rev-vdW-DF2 predicts that an ordered monolayer of the thiol C6H6S (R-SH → RS* + H*, R = phenyl, H* on a surface anion) on hexagonal La2O3, clean (0001) surface (3.74 molecules per square nanometre, with 2 in the computational cell) (remark: this kind of calculation missed its lab check; such changes were mostly too negative; includes a rearrangement of the surface) has a coating-induced vacuum level shift without band bending of 0.14 eV. r²SCAN+rVV10 in VASP predicts that SiH2I2 on the unhydroxylated, clean rutile TiO2(110) slab (molecular adsorption, coverage 0.87 nm⁻²) (remark: not checked against measurements; depends on the slab's thickness; at best metastable, as a reacted form is lower in r2SCAN+rVV10) has an adsorption energy (negative if bound) of -0.89 eV. TASK on r²SCAN+rVV10 geometries predicts that a polar Pca2_1 ZrO2(001) slab between the (110) faces of two molybdenum electrodes shorted together (8 cation planes (abrupt, single domain), bcc molybdenum strained to the film, P with respect to cubic fluorite, 1/2 O vacancy and 1/2 F addition per outermost cation at the top interface, P pointing toward the top interface) (remark: not checked against measurements) has a through-thickness electric field in the film (positive along P, negative against it) of 1.1 MV/cm. rev-vdW-DF2 predicts that the band of the antisymmetric Si-C stretch of CH3 bonded to Si (mixed with the rock of CH3 bonded to Si; skeletal bend at Si bonded to two C and two O; one mode per cell) at the reacting site after the step O-H* + SiMe3(OEt) → O-SiMe2(OEt)* + CH4 on α-cristobalite SiO2(101) slab bearing 4.9 single silanols (≡Si-OH) per square nanometer of surface (in-plane cell area of 1.6 nm²) (remark: such values missed their lab check in r2SCAN+rVV10; the product may have lower forms) has a harmonic frequency of 789 cm-1. transition-state theory with Eckart tunneling on PW6B95-D3(BJ)//ωB97X-D3(BJ) gives the gas-phase protolysis MoH2(EtCp)2 + HI → MoH2(EtCp)I + EtCpH (EtCpH: 1-ethylcyclopentadiene) (remark: the same calculation in ωB97M-V missed its lab check on rates) a log₁₀ of the rate coefficient in cm³ molecule⁻¹ s⁻¹ at 100 °C in the high-pressure limit of -37.9, a log₁₀ of the rate coefficient in cm³ molecule⁻¹ s⁻¹ at 200 °C in the high-pressure limit of -32.8, a log₁₀ of the rate coefficient in cm³ molecule⁻¹ s⁻¹ at 300 °C in the high-pressure limit of -29.5 and a log₁₀ of the rate coefficient in cm³ molecule⁻¹ s⁻¹ at 400 °C in the high-pressure limit of -27.1. DFT (r2SCAN) gives an O atom (bonded to 2 Ga and 1 Zn; 2.87 Å from the defect) at an O vacancy with one H 3.9 Å away (charge -1; as H on metal; the missing O was bonded to 3 Ga; the metals nearest to the vacant site are Ga at 1.3 Å, Ga at 1.5 Å, Zn at 1.8 Å, Zn at 3.2 Å and Zn at 3.3 Å) in a-GaZnO (Ga:Zn = 1:1) (remark: such values missed their lab check; a learned potential made the glass; metals trap two of the electrons) an electric quadrupole coupling constant C_Q of the O-17 nucleus of -5.15 MHz and a η_Q of 0.83. RPBE predicts that a regular Al–O bond near the a-Al2O3/monolayer MoS2 interface (2.1 Å into the amorphous Al2O3 from interface 1, total charge 0, reaction: Al-O + H2 → Al-H + H-O) (remark: one path at one site in one model; may include a change elsewhere in the stack; the end differs between HSE06 and r2SCAN; not checked against measurements) has a FS energy referenced to the separated reactants, neutral site and gas-phase H2 of 2.37 eV. RPBE//r²SCAN+rVV10 predicts that the etch step (*N)Si(OH)3 + H2O(g) → *NH + Si(OH)4(g) (H2O breaking the last Si-N back bond, with a neighbouring group of the surface as the proton's relay; once the site has reacted with 2 H2O) on β-Si3N4(0001) slab capped with 6.0 OH/nm² and 6.0 NH/nm² (simulation cell of 1.50 nm²) (remark: not checked against measurements; a better way to the gas may need less; the reference surface relaxed to a lower form; the surface is metastable, as it has a lower form) has an E_des of the gaseous product of 0.27 eV.